{"compound": "Li2SnSe3", "space_group": "Cc", "method": "HSE06 hybrid DFT", "calculated direct band gap [eV]": 2.17, "calculated fundamental gap including spin–orbit effects [eV]": 2.09}
{"compound": "Sr2GeO4", "space_group": "Fd-3m", "method": "HSE06 hybrid DFT", "calculated direct band gap [eV]": 3.30, "volumetric mass density [g/cc]": 4.98, "decomposition energy ΔE_d (compound minus competing phases) [meV atom⁻¹]": 252}
{"compound": "monoclinic Ba2SiTe4", "space_group": "#11", "method": "r2SCAN+rVV10", "calculated direct band gap [eV]": 1.44}
{"compound": "tetragonal Gd2Ni2O5", "space_group": "#123", "method": "HSE06 hybrid DFT", "calculated direct band gap [eV]": 2.49}
{"compound": "rhombohedral CdInAsS", "space_group": "#160", "method": "HSE06 hybrid DFT", "calculated direct band gap [eV]": 0.87}
{"compound": "Zn2SiS4", "space_group": "I-4", "method": "HSE06 hybrid DFT", "calculated direct band gap [eV]": 4.01}
{"compound": "monoclinic SbAsSe3", "space_group": "#14", "method": "r2SCANh", "calculated direct band gap [eV]": 2.35, "calculated fundamental gap including spin–orbit effects [eV]": 2.19, "volumetric mass density [g/cc]": 4.80, "decomposition energy ΔE_d (compound minus competing phases) [meV atom⁻¹]": 8}
{"compound": "dolomite-type CaSn(BO3)2", "method": "r2SCANh", "calculated direct band gap [eV]": 6.14, "calculated fundamental gap including spin–orbit effects [eV]": 5.76, "volumetric mass density [g/cc]": 4.20, "decomposition energy ΔE_d (compound minus competing phases) [meV atom⁻¹]": -16, "expt.": "density = 4.2 g/cm³ (nordenskiöldine, dolomite type, natural mineral)"}
{"compound": "orthorhombic ordered InSb0.75P0.25", "space_group": "#25", "method": "HSE06 hybrid DFT", "calculated direct band gap [eV]": 0.23, "volumetric mass density [g/cc]": 5.47, "decomposition energy ΔE_d (compound minus competing phases) [meV atom⁻¹]": 30}
{"compound": "tetragonal Zr3GeO8", "space_group": "#121", "method": "r2SCAN meta-GGA", "calculated direct band gap [eV]": 4.77}
{"compound": "tetragonal Li2CaGeO4", "space_group": "#121", "method": "HSE06 hybrid DFT", "calculated direct band gap [eV]": 6.23, "volumetric mass density [g/cc]": 3.63, "decomposition energy ΔE_d (compound minus competing phases) [meV atom⁻¹]": -4}
{"compound": "orthorhombic Cd3MnTe4", "space_group": "#25", "method": "HSE06 hybrid DFT", "calculated direct band gap [eV]": 1.93}